DFT results

At the DFT-r2SCAN level, a S substitutional on Te ($\mathrm{S_{Te}}$) (site 1 of 5) in MgCd$_5$SeTe$_5$ [Pm] (1 out of 10) shows a unit cell dimension a of 7.843 Å, a b of 4.541 Å, a unit cell dimension c of 11.09 Å, an average of the 4 shortest interatomic distances from the doping site of 2.597 Å and a change in average atomic volume of -2.704 %.

According to SevenNet-0 (machine-learned potential), SrInN [P4/nmm] has a volume per atom of 21.3 Å³ per atom.

At the DFT (LDA) level, Si substituting for Al in TiCu2Al [Fm-3m] (1 in 8) (remark: doubtful: it includes the strain energy of another functional's geometry) shows a substitution energy of 0.44 eV.

At the BLYP level, WMoC (100) [Pca2$_1$] (6.0 Å thick film) shows a work function Φ of 4.04 eV.

According to DFT-HSE06, ordered MgS$_{0.5}$Se$_{0.5}$ [I-42d] has a calculated E$_{gap}$ of 3.94 eV.

At the PET-OMat-S (machine-learned potential) level, ordered Mg$_{0.5}$Zn$_{0.5}$S (11-20) [P3m1] (9.7 Å thick film) shows a surface energy σ of 0.43 J m-2.

At the DFT-r2SCAN level, BeCd$_4$Se$_2$S$_3$ [C2] shows a mean shortest distance from Se to any other atom of 2.276 Å and a mean shortest distance from S to any other atom of 2.257 Å.

According to DSH, a vanadium substitutional on Ge in CaGeO$_3$ perovskite [Pnma] (1 out of 8) has a calculated largest energy gap near the Fermi level of 5.449 eV, a calculated E$_{gap}$ (HOMO-LUMO) of 5.449 eV, a net spin magnetisation per cell of 1 Bohr magnetons and a highest spin moment of any atom of 0.865 Bohr magnetons.

According to BLYP, Nb$_5$S$_2$ (110) [I4/mmm] (11.8 Å thick film) (remark: doubtful: it includes the strain energy of another functional's geometry) has a surface energy σ of 1.05 J m-2.

At the DFT-r2SCAN level, PtAu [P4/mmm] shows an electronic DOS in a window of about ±0.4 eV centered on the Fermi energy of 0.872 states/eV per atom.

At the r²SCAN+SOC level, a neutral N interstitial in W7Mo [R-3m] (32-atom cell) shows an electronic DOS in a window of about ±0.4 eV centered on the Fermi energy of 0.478 states/eV per atom.

According to DFT-r2SCAN, CoPt$_2$Cu$_2$ [R-3m] has a magnetic moment of 0.47 μ_B/atom.

According to DFT-PBEsol, CaFeIrP$_2$ (100) [I-4m2] (3.9 Å thick film) has a calculated E$_{gap}$ of 0.00 eV.

According to DFT-r2SCAN, Hf5ZrSn2Ge [Amm2] has a volume per atom of 21.2 Å³ per atom.

At the DFT-HSE06 level, W$_2$FeB$_2$ [P4/mbm] shows an electronic DOS in a window of about ±0.4 eV centered on the Fermi energy of 0.323 states/eV per atom, a spin polarization ratio near the Fermi energy of 16.80 % and a highest spin moment of any atom of 2.641 Bohr magnetons.

At the HISS level, a neutral H interstitial in Ba2Sr3Ga5Sn [P-6m2] (33-atom cell) shows an electronic DOS in a window of about ±0.4 eV centered on the Fermi energy of 0.238 states/eV per atom.